{"compound": "amorphous InGaZnO4", "system": "O atom (neighbours Zn at 1.93 Å (which has 4 O), Zn at 1.93 Å (4 O), Ga at 1.97 Å (5 O), In at 2.34 Å (6 O); 2.74 Å from the defect) at interstitial H (charge 0; as H on metal; nearest metals Zn at 1.8 Å, Zn at 2.3 Å, In at 3.2 Å, Ga at 3.2 Å and In at 3.3 Å)", "method": "HSE06 on r2SCAN geometries", "remark": "a learned potential made the glass; the structure isn't a minimum in HSE06; this form is never the stable one in HSE06", "N_s↑ − N_s↓ in the atom's PAW sphere [electrons]": 0.002, "p-projected spin density integrated over the atomic PAW sphere [electrons]": 0.039}